| formula | symmetry | case | functional | remark | result |
|---|---|---|---|---|---|
| cleavage by F⁻ with NH$_4$⁺ of the Si–N bond of Si(OSiH$_3$)$_3$–NHSiH$_3$, a silicon oxynitride cluster, in aqueous medium | - | reactants plus 3 explicit H2O, preformed etchant complex conc. 1 M, associative mechanism | ωB97M-V/SMD//B3LYP-D4 | this method missed its lab check; ωB97M-V's Si-N barriers are far below those from measured etch rates | gas-phase electronic part of the Gibbs energy barrier at 25 °C -52.3 kJ/mol; continuum solvation part of the Gibbs energy barrier at 25 °C 33.4 kJ/mol; zero-point part of the Gibbs energy barrier at 25 °C 6.0 kJ/mol; thermal enthalpy part of the Gibbs energy barrier at 25 °C -4.1 kJ/mol; entropic (-TΔS) part of the Gibbs energy barrier at 25 °C 68.1 kJ/mol |
| the reaction Si2Cl6* → 2 SiCl3* on Ni-terminated δ-Ni2Si(100) (axes b < a < c) precovered with 22.9 Ni per nm² | - | 1.05 nm² cell | harmonic transition-state theory on optB88-vdW//rev-vdW-DF2 | the same calculation in rev-vdW-DF2 missed its lab check on clean surfaces' barriers; the path may rise further; only an estimate, as no saddle converged; may be too fast, as any rise to the separated fragments isn't counted; further bonds break past the saddle | log10 of the forward rate constant in s⁻¹ (200 °C) 10.1; log10 of the forward rate constant in s⁻¹ (300 °C) 10.4; log10 of the forward rate constant in s⁻¹ (400 °C) 10.7; log10 of the reaction probability per collision from the gas (300 °C) 0.0 |
| cubic gallium(III) phosphide | - | oxygen dopant on a phosphorus site neighboring a magnesium dopant on a gallium site, charge -1, spin 1/2, about Cs symmetry, nucleus: O with 2 Ga at 1.94 Å and 1 Mg at 2.00 Å, part of the defect, 2.89 Å from the atom with the most spin | DD-PBE0 on HSE06 geometries | - | isotropic ¹⁷O hyperfine coupling a -129 MHz; axial ¹⁷O hyperfine coupling b (A∥ = a + 2b) -8.33 MHz; quadrupole coupling eQVzz/h of ¹⁷O -5.31 MHz; net spin on the atom (in its Voronoi cell) 0.094 electrons |
| the aqueous cleavage of the Si-O bond of Si(OSiH3)(OH)2-OSiH3 (a cluster model of SiO2) by acid hydrolysis with H3O⁺ | - | 2 further explicit waters, etchant at 1 mol/L, associative path | LC-ωPBE-D3(BJ)/SMD//B3LYP-D4 | this method missed its lab check; probably too high, as the hydronium must stay beside the bond | Gibbs energy of the reactant complex relative to the separated reactants (25 °C) 24.9 kJ/mol; Gibbs energy of the first transition state relative to the separated reactants (Si-O forms and H transfer, 25 °C) 83.1 kJ/mol; Gibbs energy of the intermediate relative to the separated reactants (adduct, 25 °C) 72.0 kJ/mol; Gibbs energy of the second transition state relative to the separated reactants (Si-O breaks and H transfer, 25 °C) 85.8 kJ/mol; Gibbs energy of the product complex relative to the separated reactants (25 °C) 45.4 kJ/mol |
| B diffusion along the Σ19 (116)[1-10] symmetric tilt grain boundary in bcc W | - | - | RPBE | the same calculation in r2SCAN missed its lab check; may depend on the cell's width | migration barrier of the interstitial B (along [33-1]) 3.46 eV |
| amorphous In-Zn mixed oxide with a molar In-to-Zn ratio of 1:2 | - | In atom (bonded to 5 O; to 6 O without the defect; 2.39 Å from the defect) at an O vacancy (charge +2; the missing O was bonded to 2 In and 2 Zn; nearest metals Zn at 2.1 Å, Zn at 2.3 Å, In at 2.4 Å, In at 2.4 Å and Zn at 2.8 Å) | LAK on r2SCAN geometries | such values missed their lab check, which had only other elements; a learned potential made the glass; includes a lasting rearrangement of the glass | quadrupole coupling C_Q of ¹¹⁵In 273 MHz |
| amorphous Ga-Zn mixed oxide with a molar Ga-to-Zn ratio of 5:1 | - | O atom (of those within 4 Å) whose 1s level changes most at an O vacancy holding two H (charge 0) | LAK on r2SCAN geometries | such values missed their lab check; a learned potential made the glass; some sites include a lasting rearrangement of the glass | size of the quadrupole coupling C_Q of ¹⁷O (mean over 8 sites) 5.17 MHz; size of the quadrupole coupling C_Q of ¹⁷O (lowest of 8 sites) 3.83 MHz; size of the quadrupole coupling C_Q of ¹⁷O (highest of 8 sites) 6.76 MHz; scatter (1σ) of the size of the quadrupole coupling C_Q of ¹⁷O (over 8 sites) 0.83 MHz |
| tantalum mononitride | P$\bar{6}$m2 | freestanding 0.72 nm (0001) film, 5 atomic layers, Ta-terminated on both sides, ordered F adlayer of 6.7 atoms/nm² on the top surface, T = 300 K, transport along [1$\bar{1}$00] | r2SCAN meta-GGA | not checked against measurements; magnetic here, unlike the bulk, perhaps spuriously; functionals differ widely on its moments; not relaxed again in its lowest spin state; another spin state competes | ballistic conductance per width (Fermi level shifted by -0.2 eV) 5.54 G₀/nm; ballistic conductance per width (Fermi level shifted by -0.1 eV) 4.75 G₀/nm; ballistic conductance per width (Fermi level shifted by +0.1 eV) 3.15 G₀/nm; ballistic conductance per width (Fermi level shifted by +0.2 eV) 2.62 G₀/nm |
| Si2N2O | Cmc21 | vacancy of Si, in its lowest form at each charge | r2SCAN meta-GGA | a doubtful state; the supercell may bias an open shell's anisotropy; not checked against measurements | slope of the formation energy with tensile biaxial strain in the (001) plane (charge +1, Fermi level at the valence band top) 362 meV/%; slope of the formation energy with tensile strain under uniaxial stress along [100] (charge +1, Fermi level at the valence band top) 42 meV/% |
| [Pt(C$_3$H$_3$O$_4$)(H$_2$O)$_3$]+ (solvent: water) | - | square planar, singlet, ligand bound by 1 carboxyl O, protonated at carboxyl O; ligand, in any protonation state: malonate | ωB97M-V/SMD//B3LYP-D4 with 12 explicit outer waters | - | total intrinsic atomic orbital charge on the outer waters 0.52 e |
| HfH$_2$F$_2$ + AlH$_3$ → HfH$_3$F + AlH$_2$F (gas-phase ligand exchange) | - | - | ωB97X-D3(BJ) | - | Hf-H distance (new bond in the first product) 1.85 Å; Hf-H Mayer bond order (new bond in the first product) 0.96; Hirshfeld charge on the Hf in the first product 0.81 e; Al-F distance (new bond in the second product) 1.66 Å; Al-F Mayer bond order (new bond in the second product) 1.08; Hirshfeld charge on the Al in the second product 0.61 e |
| Ti on the Sc site at the coincidence interface between Al$_3$Sc(111) and N-terminated TiN(111) | - | most open Sc site substituted (one solute per 0.87 nm²), 1:4 commensurate cells, misorientation 0°, TiN strains -3.4% and -3.4% | r2SCAN meta-GGA | not checked against measurements; an idealized interface, with no sites tried inside the TiN | segregation energy from a substitutional site in bulk Al3Sc (negative if bound) 0.00 eV |
| diamond-cubic germanium | Fd$\bar{3}$m | oxygen interstitial neighboring substitutional sulfur, at the measured lattice, charge +1, spin 1/2, about C1 symmetry, nucleus: Ge with 4 Ge at 2.43 to 2.45 Å, 2.43 Å from the atom with the most spin | PBEsol on HSE06 geometries | rough, as it's sensitive to the k-mesh; the isotropic part lacks core polarization | isotropic ⁷³Ge hyperfine coupling a -7.91 MHz; axial ⁷³Ge hyperfine coupling b (A∥ = a + 2b) -1.00 MHz |
| a-In–Ga–Zn–O with cation ratio In:Ga:Zn = 5:1:3 | - | H atom (neighbours In at 1.83 Å (which has 4 O); nearest O at 2.63 and 2.74 Å) at an O vacancy with one H 2.5 Å away (charge -1; as H on metal; the missing O was bonded to 3 In and 1 Zn; the metals nearest to the vacant site are In at 1.6 Å, In at 1.8 Å, Zn at 2.7 Å, In at 2.7 Å and In at 3.3 Å) | HSE06 on r2SCAN geometries | such values missed their lab check, which had only other elements; a learned potential made the glass; metals trap two of the electrons, and in HSE06 such forms are almost never as stable as charge +1 | quadrupole coupling C_Q of ²H 0.041 MHz; field-gradient asymmetry η 0.20 |
| a single Ta adatom on Cu(100) under 3% of biaxial compression | - | - | transition-state theory on r2SCAN+rVV10 | not checked against measurements; functionals disagree on its spin | rate per path of hopping in the easiest direction (25 °C) 10 s⁻¹; rate per path of hopping in the easiest direction (100 °C) 2000 s⁻¹; rate per path of hopping in the easiest direction (250 °C) 840000 s⁻¹; rate per path of hopping in the easiest direction (400 °C) 2.4e+07 s⁻¹ |
| aqueous cleavage of the Si-N bond of Si(SiH3)(NH2)2-NHSiH3 (a cluster model of silicon-rich nitride) by water (helped by H3PO4) | - | 3 additional explicit water molecules, 1 M etchant, associative mechanism | LC-ωPBE-D3(BJ)/SMD//B3LYP-D4 | this method missed its lab check; probably overstates the barrier, as another protonated group would leave first; another of the molecules may react from a side branch more easily; ωB97M-V's Si-N barriers are far below those from measured etch rates | Gibbs energy barrier at 25 °C (largest rise from the reactants or any minimum reached first) 39.5 kJ/mol; log10 of the Eyring rate per bond in s⁻¹ (25 °C, 1 mol/L of etchant) 5.9 |
| amorphous SiO$_2$ surface model (OH coverage = 4.1 nm⁻²) | - | band of the antisymmetric C-H stretch of CH2 bonded to two C (2 modes per cell) at the reacting site after the step O-H* + SiMe3(NC4H8) → O-SiMe2(NC4H8)* + CH4, 1.5 nm² surface cell | rev-vdW-DF2 | such values missed their lab check in r2SCAN+rVV10; one small patch, and a learned potential made the glass; the product may have lower forms | harmonic wavenumber (intensity-weighted mean) 3019 cm-1 |
| amorphous In-Zn mixed oxide with a molar In-to-Zn ratio of 1:5 | - | O atom (bonded to 2 In and 2 Zn; 3.26 Å from the defect) at an O vacancy (charge 0; the missing O was bonded to 1 In and 3 Zn; nearest metals Zn at 1.5 Å, Zn at 2.0 Å, Zn at 2.4 Å, In at 2.5 Å and Zn at 3.1 Å) | r2SCAN meta-GGA | not checked against measurements; a learned potential made the glass; with the core hole its sign may differ | initial-state O 1s binding-energy shift (relative to its element's mean in the defect-free film) -0.07 eV; initial-state O 1s binding-energy shift (relative to the same atom without the defect) 0.17 eV |
| amorphous InGaZnO4 of low density (5.24 g/cm³) | - | O atom (bonded to 3 In and 1 Zn; 2.74 Å from the defect) at an O vacancy with one H 2.5 Å away (charge -1; as H on metal; the missing O was bonded to 2 In and 2 Zn; the metals nearest to the vacant site are In at 1.7 Å, Zn at 1.8 Å, In at 2.1 Å, Zn at 2.3 Å and Ga at 3.4 Å) | LAK on r2SCAN geometries | such values missed their lab check; a learned potential made the glass; it may ionize in a larger cell; metals trap two of the electrons, and in HSE06 such forms are almost never as stable as charge +1 | quadrupole coupling C_Q of ¹⁷O 1.87 MHz |
| hydroxylated monoclinic HfO2(-111), with 2.3 terminal OH and 2.3 bridging OH per nm² | - | band of the O-H stretch of hydrogen-bonded OH bonded to two Hf (one mode per cell) at the reacting site after the step O-H* + RuCp2 → O-Ru(C5H5)* + CpH, 1.3 nm² cell | r2SCAN+rVV10 | the product may have lower forms | mean length of the stretching bonds 0.989 Å; Cartesian force constant between the bond's two atoms (along the bond) 37.4 eV/Å²; hydrogen-bond length from H to O 1.83 Å |
| amorphous Ga-Zn mixed oxide with a molar Ga-to-Zn ratio of 2:1 | - | Ga atom (bonded to 4 O and 1 H; to 5 O without the defect; 1.77 Å from the defect) at an O vacancy holding two H (charge 0; as two H on metals; the missing O was bonded to 2 Ga and 2 Zn; nearest metals Zn at 1.7 Å, Ga at 2.0 Å, Ga at 2.2 Å, Zn at 2.4 Å and Zn at 3.5 Å) | r2SCAN meta-GGA | not checked against measurements; a learned potential made the glass; with the core hole its sign may differ | initial-state Ga 1s binding-energy shift (relative to its element's mean in the defect-free film) 0.11 eV; initial-state Ga 1s binding-energy shift (relative to the same atom without the defect) 0.33 eV |
| interstitial-type Cu defect near the boundary of non-crystalline Al$_2$O$_3$ on non-crystalline InGa$_3$Zn$_2$O$_8$ | - | depth of 1.0 Å in amorphous InGa$_3$Zn$_2$O$_8$ from interface 2, 4 O neighbor(s) in charge state +3, 2 O neighbor(s) in charge state +1 | r2SCAN meta-GGA | one site in one model; includes a wider rearrangement of the stack; the defect moves or rebonds away from this site; not converged with the cell's size | effective correlation energy U (charge +2) 1.56 eV |
| F on O's site in amorphous In-Ga-Zn oxide (In:Ga:Zn = 2:1:2) | - | at an O site originally bonded to Zn at 1.88 Å, Ga at 2.07 Å, In at 2.16 Å, In at 2.34 Å | HSE06 hybrid DFT | a learned potential made the glass; not checked against measurements; one site in one model | Fermi level, counted upwards from the conduction band minimum, at which the ion takes two electrons and parts into a neutral O vacancy and a distant ion (charge +1) 0.88 eV |
| solid Ca(C5Me5)2(C4H10O) (C4H10O has SMILES CCOCC) | - | molecular crystal, space group P212121, 4 formula units per primitive cell, hypothetical packing copied from the Sr analogue, an ordered model of a disordered crystal | PBE0-D4//rev-vdW-DF2 | the same calculation in rev-vdW-DF2 missed its lab check on differences between like compounds | static sublimation energy (no vibrations) 119.5 kJ/mol; sublimation enthalpy at 298 K (estimated as the static energy minus 2RT) 114.5 kJ/mol; D4 dispersion part of the static sublimation energy 128.0 kJ/mol |